Simulation summary

| compound | space group | functional | result |
|---|---|---|---|
| MgHf3 | I4/mmm | r2SCAN | unscreened Drude ħω_p 2.39 eV; lowest plasmon energy 7.23 eV; plasmonic figure of merit −ε′/ε″ at 633 nm 0.10; solar energy absorption of an opaque layer 39 %; VLT (10 nm film) 21 %; spectral width of the indefinite-permittivity range 0.00 eV |
| Y3Se2S | P-3m1 | r2SCAN | unscreened Drude ħω_p 5.56 eV; minimum unscreened plasma energy over polarizations 5.45 eV; lowest plasmon energy 2.87 eV; width of the transparency window above the plasmon 0.00 eV; plasmonic figure of merit −ε′/ε″ at 633 nm 2.6; solar energy absorption of an opaque layer 28 % |
| Heusler Au2CuAl | - | r2SCAN | unscreened Drude ħω_p 9.13 eV; plasmonic figure of merit −ε′/ε″ at 633 nm 1.6; solar energy absorption of an opaque layer 22 %; VLT (10 nm film) 39 %; mean imaginary part of the interband dielectric function from 800 to 2500 nm 9.2 |
| Ca2RhGa3 | R-3m | r2SCAN | unscreened Drude ħω_p 5.05 eV; minimum unscreened plasma energy over polarizations 4.70 eV; lowest plasmon energy 13.59 eV; plasmonic figure of merit −ε′/ε″ at 633 nm 0.56; solar energy absorption of an opaque layer 35 %; VLT (10 nm film) 36 % |
| La2NiAs | Cmcm | r²SCAN+rVV10 | unscreened Drude ħω_p 2.62 eV; minimum unscreened plasma energy over polarizations 1.00 eV; lowest plasmon energy 10.98 eV; solar energy absorption of an opaque layer 55 %; VLT (10 nm film) 36 %; spectral width of the indefinite-permittivity range 0.00 eV |
| Dy5Tl3 | I4/mcm | r2SCAN | unscreened Drude ħω_p 1.38 eV; lowest plasmon energy 11.77 eV; plasmonic figure of merit −ε′/ε″ at 633 nm 0.30; solar energy absorption of an opaque layer 47 %; VLT (10 nm film) 44 %; spectral width of the indefinite-permittivity range 0.00 eV |
| ZnTi2Se4 | Fd-3m | r2SCAN | unscreened Drude ħω_p 1.26 eV; lowest plasmon energy 18.75 eV; solar energy absorption of an opaque layer 72 %; VLT (10 nm film) 52 %; mean imaginary part of the interband dielectric function from 800 to 2500 nm 6.0 |
| Nb3Mo4 | R-3 | r2SCAN | unscreened Drude ħω_p 7.82 eV; lowest plasmon energy 11.06 eV; plasmonic figure of merit −ε′/ε″ at 633 nm 0.14; solar energy absorption of an opaque layer 32 %; VLT (10 nm film) 18 %; spectral width of the indefinite-permittivity range 0.00 eV |
| SrYAl4 | F-43m | r2SCAN | unscreened Drude ħω_p 4.21 eV; lowest plasmon energy 13.37 eV; solar energy absorption of an opaque layer 40 %; VLT (10 nm film) 17 %; mean imaginary part of the interband dielectric function from 800 to 2500 nm 37 |
| CuRh2Se4 | Fd-3m | r2SCAN | unscreened Drude ħω_p 1.93 eV; solar energy absorption of an opaque layer 56 %; VLT (10 nm film) 28 %; mean imaginary part of the interband dielectric function from 800 to 2500 nm 12 |
| Y2PdAg | P2_1/m | r2SCAN | unscreened Drude ħω_p 3.76 eV; minimum unscreened plasma energy over polarizations 3.08 eV; lowest plasmon energy 11.63 eV; plasmonic figure of merit −ε′/ε″ at 633 nm 0.44; solar energy absorption of an opaque layer 39 %; VLT (10 nm film) 38 % |
| CaPd6Sb4 | P-6m2 | r2SCAN | unscreened Drude ħω_p 3.97 eV; minimum unscreened plasma energy over polarizations 3.69 eV; lowest plasmon energy 15.09 eV; plasmonic figure of merit −ε′/ε″ at 633 nm 0.44; solar energy absorption of an opaque layer 40 %; VLT (10 nm film) 39 % |
| YZr2Co2 | I4/mmm | r2SCAN | unscreened Drude ħω_p 3.31 eV; minimum unscreened plasma energy over polarizations 3.15 eV; lowest plasmon energy 14.28 eV; solar energy absorption of an opaque layer 45 %; VLT (10 nm film) 18 %; spectral width of the indefinite-permittivity range 0.00 eV |
| V6FeRu | Cmmm | r2SCAN | unscreened Drude ħω_p 4.90 eV; minimum unscreened plasma energy over polarizations 4.77 eV; lowest plasmon energy 10.69 eV; plasmonic figure of merit −ε′/ε″ at 633 nm 0.16; solar energy absorption of an opaque layer 34 %; VLT (10 nm film) 14 % |
| Cu2Au8Ga | C2/m | r2SCAN | unscreened Drude ħω_p 6.97 eV; minimum unscreened plasma energy over polarizations 6.77 eV; plasmonic figure of merit −ε′/ε″ at 633 nm 1.4; solar energy absorption of an opaque layer 24 %; VLT (10 nm film) 40 %; spectral width of the indefinite-permittivity range 0.00 eV |
| SrZrRh | P4/nmm | r2SCAN | unscreened Drude ħω_p 2.93 eV; minimum unscreened plasma energy over polarizations 1.15 eV; lowest plasmon energy 11.36 eV; solar energy absorption of an opaque layer 51 %; VLT (10 nm film) 35 %; spectral width of the indefinite-permittivity range 0.17 eV |
| NiAuBi3 | C2/m | r2SCAN | unscreened Drude ħω_p 4.32 eV; minimum unscreened plasma energy over polarizations 3.32 eV; lowest plasmon energy 13.60 eV; plasmonic figure of merit −ε′/ε″ at 633 nm 0.14; solar energy absorption of an opaque layer 36 %; VLT (10 nm film) 16 % |
| CaYIrAg | P4mm | r2SCAN | unscreened Drude ħω_p 5.03 eV; minimum unscreened plasma energy over polarizations 4.76 eV; lowest plasmon energy 11.31 eV; plasmonic figure of merit −ε′/ε″ at 633 nm 0.66; solar energy absorption of an opaque layer 37 %; VLT (10 nm film) 42 % |
| Zr2SnP | R3m | r2SCAN | unscreened Drude ħω_p 4.22 eV; minimum unscreened plasma energy over polarizations 3.50 eV; lowest plasmon energy 17.36 eV; solar energy absorption of an opaque layer 47 %; VLT (10 nm film) 23 %; spectral width of the indefinite-permittivity range 0.00 eV |
| Ba2Au4AlSn3 | P-4m2 | r2SCAN | unscreened Drude ħω_p 4.87 eV; minimum unscreened plasma energy over polarizations 4.14 eV; lowest plasmon energy 11.05 eV; plasmonic figure of merit −ε′/ε″ at 633 nm 0.13; solar energy absorption of an opaque layer 40 %; VLT (10 nm film) 28 % |
| Rh2TaIn | Pmmm | r2SCAN | unscreened Drude ħω_p 5.11 eV; minimum unscreened plasma energy over polarizations 3.30 eV; lowest plasmon energy 13.69 eV; solar energy absorption of an opaque layer 45 %; VLT (10 nm film) 24 %; spectral width of the indefinite-permittivity range 0.00 eV |
| PdAu6In | P-6m2 | r2SCAN | unscreened Drude ħω_p 6.62 eV; minimum unscreened plasma energy over polarizations 6.35 eV; plasmonic figure of merit −ε′/ε″ at 633 nm 1.0; solar energy absorption of an opaque layer 28 %; VLT (10 nm film) 33 %; spectral width of the indefinite-permittivity range 0.00 eV |
| Y3Pd3InAl2 | Amm2 | r2SCAN | unscreened Drude ħω_p 4.25 eV; minimum unscreened plasma energy over polarizations 3.44 eV; lowest plasmon energy 13.17 eV; plasmonic figure of merit −ε′/ε″ at 633 nm 0.06; solar energy absorption of an opaque layer 42 %; VLT (10 nm film) 31 % |
| Zr4CSb2As | P-3m1 | r2SCAN | unscreened Drude ħω_p 3.14 eV; minimum unscreened plasma energy over polarizations 2.79 eV; lowest plasmon energy 17.78 eV; solar energy absorption of an opaque layer 47 %; VLT (10 nm film) 25 %; spectral width of the indefinite-permittivity range 0.00 eV |
| La2NiAu2 | C2/m | r2SCAN | unscreened Drude ħω_p 3.20 eV; minimum unscreened plasma energy over polarizations 2.69 eV; lowest plasmon energy 11.34 eV; plasmonic figure of merit −ε′/ε″ at 633 nm 0.24; solar energy absorption of an opaque layer 40 %; VLT (10 nm film) 29 % |
| Sc2Se | P6_3/mmc | r2SCAN | unscreened Drude ħω_p 2.27 eV; minimum unscreened plasma energy over polarizations 2.15 eV; lowest plasmon energy 16.11 eV; solar energy absorption of an opaque layer 61 %; VLT (10 nm film) 45 %; spectral width of the indefinite-permittivity range 0.00 eV |
| Ca2HfPt7P3 | I-4m2 | r2SCAN | unscreened Drude ħω_p 2.90 eV; minimum unscreened plasma energy over polarizations 2.09 eV; lowest plasmon energy 14.51 eV; solar energy absorption of an opaque layer 48 %; VLT (10 nm film) 27 %; spectral width of the indefinite-permittivity range 0.00 eV |
| BaPdSnGe2 | I4mm | r2SCAN | unscreened Drude ħω_p 5.19 eV; minimum unscreened plasma energy over polarizations 4.09 eV; lowest plasmon energy 11.71 eV; solar energy absorption of an opaque layer 41 %; VLT (10 nm film) 27 %; spectral width of the indefinite-permittivity range 0.00 eV |
| MgZn2Ga7 | Cmmm | r2SCAN | unscreened Drude ħω_p 6.37 eV; minimum unscreened plasma energy over polarizations 5.08 eV; lowest plasmon energy 13.22 eV; plasmonic figure of merit −ε′/ε″ at 633 nm 0.86; solar energy absorption of an opaque layer 22 %; VLT (10 nm film) 9 % |
| CuAgZn | C2/m | r2SCAN | unscreened Drude ħω_p 9.08 eV; minimum unscreened plasma energy over polarizations 8.82 eV; lowest plasmon energy 9.53 eV; plasmonic figure of merit −ε′/ε″ at 633 nm 5.9; solar energy absorption of an opaque layer 15 %; VLT (10 nm film) 54 % |
| ZrNb2B4 | Immm | r2SCAN | unscreened Drude ħω_p 4.01 eV; minimum unscreened plasma energy over polarizations 3.81 eV; lowest plasmon energy 21.81 eV; solar energy absorption of an opaque layer 44 %; VLT (10 nm film) 23 %; spectral width of the indefinite-permittivity range 0.00 eV |
| Ti2Cu4GaAl | P4/mmm | r2SCAN | unscreened Drude ħω_p 4.72 eV; lowest plasmon energy 15.29 eV; solar energy absorption of an opaque layer 51 %; VLT (10 nm film) 40 %; spectral width of the indefinite-permittivity range 0.00 eV; mean imaginary part of the interband dielectric function from 800 to 2500 nm 16 |